{"compound": "hexagonal Al₃NiTa₂(101̄0) surface", "space_group": "P6₃/mmc, #194", "system": "d_slab = 8.8 Å", "method": "EAM (force field)", "surface energy σ [J/m2]": 1.41}
{"compound": "trigonal Co₂GaGe₂(0001) surface", "space_group": "P3̄m1, #164", "system": "d_slab = 14.1 Å", "method": "MACE-MPA-0 (machine-learned potential)", "surface energy σ [J/m2]": 0.98}
{"compound": "tetragonal Ni₆Se₂Sn(100) surface", "space_group": "I4mm, #107", "system": "d_slab = 5.5 Å", "method": "DFT-PBEsol", "surface energy σ [J/m2]": 1.39}
{"compound": "orthorhombic AlCa₂Si(010) surface", "space_group": "Amm2, #38", "system": "d_slab = 19.9 Å", "method": "DFT (LDA)", "surface energy σ [J/m2]": 1.03}
{"compound": "tetragonal Al₅Ni₂RuTi₂(101) surface", "space_group": "P4/mmm, #123", "system": "d_slab = 8.6 Å", "method": "r2SCAN+rVV10", "remark": "doubtful: it includes the strain energy of another functional's geometry", "surface energy σ [J/m2]": 2.60}
{"compound": "rhombohedral ordered Hg₀.₄Zn₀.₆Se₀.₈Te₀.₂(010) surface", "space_group": "R3m, #160", "system": "d_slab = 4.2 Å", "method": "DFT-PBEsol", "surface energy σ [J/m2]": 0.22}
{"compound": "orthorhombic zirconium diselenide(100) surface", "space_group": "Pca2₁, #29", "system": "d_slab = 13.3 Å", "method": "DFT-r2SCAN", "surface energy σ [J/m2]": 0.80}
{"compound": "tetragonal gallium phosphide(001) surface", "space_group": "P4₂/mnm, #136", "system": "d_slab = 3.8 Å", "experimental value": "GaP (zinc-blende, F-43m): surface energy 1.9 J/m² ((110) face)", "method": "PET-OMat-S (machine-learned potential)", "surface energy σ [J/m2]": 0.58}